Computed values

Task: estimate the LDA result for 6-layer WSe$_2$ in AbA BcB CaC BcB CaC BcB stacking (stacking sequence read from the bottom up, capital letters denote anions) (remark: not checked against measurements).
Answer: difference in mean electrostatic potential at the atomic sites (layer 2 minus layer 1, counted from the bottom) -52.5 mV, difference in mean electrostatic potential at the atomic sites (layer 3 minus layer 2, counted from the bottom) -63.2 mV, difference in mean electrostatic potential at the atomic sites (layer 4 minus layer 3, counted from the bottom) 60.7 mV, difference in mean electrostatic potential at the atomic sites (layer 5 minus layer 4, counted from the bottom) -60.7 mV and difference in mean electrostatic potential at the atomic sites (layer 6 minus layer 5, counted from the bottom) 49.8 mV